Simulation summary

tetragonal Y$_5$AgIn$_4$ in P4/mmm / DFT (LDA) / D(E) averaged from about 0.4 eV below to about 0.4 eV above E$_F$ 0.736 states/eV per atom